DFT results

[a test of r2SCAN+U's magnetic order (no splitting calculated)] thortveitite-type Mn₂P₂O₇: mean altermagnetic spin-splitting energy calculated with the HSE06 hybrid functional = 0.000 eV
[DFT-r2SCAN] gamma-ZrNiH₃: calculated density = 6.45 g cm⁻³, formation energy ΔE_cp relative to the most competing phases = -102 meV per atom, crystal binding energy relative to isolated atoms = 3.95 eV/atom, DOS(E_F) = 0.25 per eV per atom
[r2SCAN+rVV10] K₄SrAs₂ in R3̄m: calculated density = 2.16 g cm⁻³, formation energy ΔE_cp relative to the most competing phases = 214 meV per atom, crystal binding energy relative to isolated atoms = 2.17 eV/atom, DOS(E_F) = 0.14 per eV per atom
[DFT-r2SCAN] Fe(OH)₂F in P1: ΔE_f = -1.56 eV/atom